Calculated properties

LaAg2Al2 in I4/mmm, (100) surface, 9.0 Å film / hybrid DFT (HSE06) (remark: doubtful: it includes the strain energy of another functional's geometry) / E_surf: 1.2 J/m2
trigonal Mg4Rh2Ag3 in P-3m1 / DFT (r2SCAN) / computed E_g: 0.0 eV
triclinic Ta2WMoSe8 in P1, neutral missing Ta atom (site 1 of 2), supercell size: 24 atoms / hybrid DFT (HSE06) / electronic density of states near the Fermi level (within about 0.4 eV): 0.238 states/eV per atom
trigonal Sn3As2S6 in P-3 / DFT (r2SCAN) / computed lowest direct band-gap energy E_dir: 1.051 eV